Pt₄Ti₃ (space group I4/mmm, tetragonal), lattice parameters set to Ti₃Cu₄ values by EAM (force field) (remark: doubtful: it relaxed to a cell whose proportions differ from the given one's by over 8%; without LO-TO splitting) -> highest-frequency Γ mode without LO–TO splitting 318 cm^-1
Au₂ZrSr (space group P4/mmm, tetragonal) by DFT (PBEsol) (remark: without LO-TO splitting) -> highest-frequency Γ mode without LO–TO splitting 157 cm^-1
Al₄InAsPSb₃ (space group Cm, monoclinic) by r2SCAN-L (remark: doubtful) -> average electron effective mass 0.25 mₑ
Zn₃Mg₃S₂Te₂Se₂ (space group Cm, monoclinic) by DFT (PBEsol) -> shear modulus (VRH average) 19.22 GPa, E_VRH 51.36 GPa, maximum phonon frequency at Γ (simulation cell) 361.9 cm^-1, energy relative to the composition-weighted average of Mg₃Zn₃S₂Te₄ and Mg₃Zn₃S₂Se₄ in their Cm forms 25.52 meV atom⁻¹, νH 0.336, longitudinal acoustic velocity (polycrystalline average) 4.337 km/s
Co₃Pt₂ (space group R3̄m, rhombohedral) by DFT (PBEsol) -> elastic constant C13 143.6 GPa, elastic constant C33 434.1 GPa, elastic constant C44 100.9 GPa, largest atomic spin magnetic moment 1.884 Bohr magnetons, νH 0.290, longitudinal acoustic velocity (polycrystalline average) 5.284 km/s
Pt₄RuFe (space group Cmmm, orthorhombic) by HSEsol -> magnetic moment 0.8 μB/atom
Fe₃Mn₂ (space group Fmmm, orthorhombic), 6 GPa by hybrid DFT (HSE06) (remark: doubtful: it relaxed to a cell whose proportions differ from the given one's by over 8%) -> mean atomic volume 14 A^3/atom
Zn₂RuSc₂ (space group I4/mmm, tetragonal) by rev-vdW-DF2 -> density of states N(E) averaged over approximately EF ± 0.2 eV 0.337 states/eV per atom
TaIrGe (space group F-43m) by AK13 -> directional harmonic mean hole mass ⟨1/mh*⟩⁻¹ 0.696 mₑ
Ru₂MoNb₃ (space group Cmmm, orthorhombic), under biaxial strain of +1.5% in the (001) plane by DFT (r2SCAN) -> lowest optical phonon frequency at Γ (imaginary shown as negative) 113.5 cm^-1
ZnBeTe₂ (space group I4̄2d, tetragonal) by r2SCAN+D4 (remark: doubtful: it includes the strain energy of another functional's geometry) -> relative energy E_rel (reference: P4̄m2 structure) -12.47 meV atom⁻¹
Ca₂PF (space group Pmmn, orthorhombic), under biaxial strain of +1% in the (001) plane by hybrid DFT (HSE06) -> mean atomic volume 22 A^3/atom
AlV₅ (space group Cmmm, orthorhombic), 20 GPa by HISS -> calculated band gap 0.0 eV
InAl4Sb3As2 (space group I-4m2) by DFT-LDA -> lowest optical phonon frequency at Γ (imaginary shown as negative) 48.75 cm^-1
CoRuSc₂ (space group P4/mmm, tetragonal) by DFT (r2SCAN) (remark: without LO-TO splitting) -> highest-frequency Γ mode without LO–TO splitting 330 cm^-1
PdBaAsO₆ (space group P312, trigonal) by DFT (PBEsol) -> lowest optical phonon frequency at Γ (imaginary shown as negative) 90.36 cm^-1
WNb (space group Cmmm, orthorhombic) by LAK -> mean atomic volume 17 A^3/atom
Sn₃AlLu₂O₆ (space group C2/m, monoclinic) by DFT (r2SCAN) -> mean atomic volume 15 A^3/atom
Sr₂ZnAsBi (space group P2₁/m, monoclinic), lattice parameters set to Sr₂ZnPBi values by hybrid DFT (HSE06) -> calculated direct band gap 0.729 eV
InScN2 (space group I-42d) by DFT (PBEsol) -> directional harmonic mean hole mass ⟨1/mh*⟩⁻¹ 1.633 mₑ, shear modulus (VRH average) 44.06 GPa, E_VRH 119.8 GPa, elastic constant C11 172.4 GPa, elastic constant C12 122.9 GPa
RuTi₃ (space group Fm3̄m, cubic) by BEEF-vdW -> mean atomic volume 16 A^3/atom
Al₂AgLiSe₃Te (space group P1, triclinic) by DFT (PBEsol) -> shear modulus (VRH average) 17.13 GPa, E_VRH 45.62 GPa, maximum phonon frequency at Γ (simulation cell) 360.2 cm^-1, energy relative to the composition-weighted average of Li₂Al₂Se₃Te and Ag₂Al₂Se₃Te in their C2 forms -3.273 meV atom⁻¹, νH 0.331, longitudinal acoustic velocity (polycrystalline average) 3.904 km/s
Zn₃S₂Te (space group I4̄m2, tetragonal), uniaxial strain ε = -1% along [001] by PET-OMat-S (machine-learned potential) -> elastic strain energy 0.321 meV atom⁻¹, stress along the uniaxial loading direction (positive for tension) -0.422 GPa
Hf3SSe2Te3 (space group P3m1), -1.5% biaxial strain in the (0001) plane by HSE06+D3(BJ) -> density of states N(E) averaged over approximately EF ± 0.2 eV 0.148 states/eV per atom, mean biaxial stress (tension positive) -1.933 GPa
Ga4N3P (space group Cm) by SCAN+rVV10 -> mean atomic volume 13 A^3/atom
Rb₂AsOF₅ (space group I4mm, tetragonal), under biaxial strain of +1% in the (110) plane by DFT (r2SCAN) -> lattice parameter a 5.905 angstrom, lattice constant c 9.082 angstrom, mass per unit volume 3.744 g cm⁻³, average distance from each atom to its closest neighbor 2.038 angstrom, d_min(Rb–first shell) 2.995 angstrom, maximum first-shell Rb–neighbour separation r_max 3.188 angstrom
ordered W₀.₇₅Mo₀.₂₅ (space group Cmmm, orthorhombic) by DFT (PBEsol) -> resistivity ρ at 300 K 6 μΩ cm
Pt₂YLa (space group Amm2, orthorhombic) by hybrid DFT (HSE06) -> density of states N(E) averaged over approximately EF ± 0.2 eV 0.575 states/eV per atom, Fermi velocity averaged over the Fermi surface 5.383 10⁵ m/s
InAl2PAs2 (space group P3m1) by SCAN (remark: doubtful: it includes the strain energy of another functional's geometry) -> ΔHf -0.5 eV per atom
In₃Sr (space group R3̄m, rhombohedral) by BEEF-vdW (remark: doubtful: it relaxed to a cell whose proportions differ from the given one's by over 8%) -> ΔHf -0.3 eV per atom
PtPdSe4 (space group P21/c) by r2SCAN+rVV10 -> ΔHf -0.3 eV per atom
Na₃SeO₄H (space group P4̄3m, cubic) by SG4 -> lowest optical phonon frequency at Γ (imaginary shown as negative) 132.6 cm^-1, average high-frequency dielectric constant 3.052, long-wavelength refractive index n∞ averaged over polarisation directions 1.747, birefringence (ne − no) 0.000